Calculated properties

At the r²SCAN level, Ba2CoCuN (space group P4/mmm) shows a lowest spin-wave speed c_min of 59 km s⁻¹.
At the r²SCAN level, Ba2MnZrS5 (space group Cmc2_1) shows a lowest spin-wave speed c_min of 0.27 km s⁻¹.
According to r²SCAN, VO (space group Pmmn) has a lowest spin-wave speed c_min of 23 km s⁻¹.
At the r²SCAN level, CaMg14VO16 (space group Pmmm) shows a lowest spin-wave speed c_min of 0.40 km s⁻¹.
According to r²SCAN, LaCoZn (space group C2/m) has a lowest spin-wave speed c_min of 27 km s⁻¹.
At the r²SCAN level, Y2Co2Ag (space group Cmmm) shows a lowest spin-wave speed c_min of 64 km s⁻¹.
At the r²SCAN level, Ruddlesden-Popper Sr3Fe2O6 (space group I4/mmm) shows a lowest spin-wave speed c_min of 0.41 km s⁻¹.
According to r²SCAN, Cu2V2O7 (copper(II) pyrovanadate) (space group C2/c) has a lowest spin-wave speed c_min of 3.8 km s⁻¹.